Calculated properties

Q: What does SCAN give for a two-dimensional structure of Hf<sub>2</sub>S<sub>5</sub>SeZr?
A: The ionization energy is 6.5 eV.

Task: estimate the rev-vdW-DF2 result for a two-dimensional structure of Cu<sub>2</sub>S<sub>4</sub>W.
Answer: ionization energy 5.8 eV

Task: estimate the PBE+D4 result for a sheet of Sb2Te3 (-2% biaxial strain in its plane).
Answer: ionization energy 4.6 eV

Task: estimate the TPSS result for a two-dimensional structure of IIn.
Answer: ionization energy 4.7 eV

Q: What does r²SCAN give for a two-dimensional structure of SSn (in-plane ε<sub>xx</sub> = ε<sub>yy</sub> = -1.5%) (remark: doubtful: it relaxed to a cell whose proportions differ from the given one's by over 8%)?
A: The ionization energy is 5.0 eV.

Task: estimate the PBE+SOC result for a sheet of ZrSe2.
Answer: ionization energy 5.3 eV

Task: estimate the r2SCAN+rVV10 result for a sheet of GeSe (+2.25% biaxial strain in its plane).
Answer: ionization energy 5.1 eV

Q: What does r2SCAN+rVV10 give for a two-dimensional structure of Se<sub>2</sub>W?
A: The ionization energy is 5.3 eV.

Q: What does PBEsol give for a two-dimensional structure of Mo<sub>2</sub>S<sub>3</sub>Se (uniaxial strain of +1.5% parallel to the shortest primitive vector, no Poisson relaxation) (remark: doubtful)?
A: The ionization energy is 5.6 eV.

Q: What does HSE06@PBE give for a sheet of AsP (+0.75% biaxial strain in its plane)?
A: The ionization energy is 4.9 eV.

Q: What does PBEsol give for a two-dimensional structure of GaIn<sub>5</sub>Se<sub>6</sub> (in-plane ε<sub>xx</sub> = ε<sub>yy</sub> = -1.5%) (remark: doubtful)?
A: The ionization energy is 6.0 eV.

Task: estimate the HSEsol result for a two-dimensional structure of GeO<sub>2</sub>Sn (remark: doubtful).
Answer: ionization energy 6.3 eV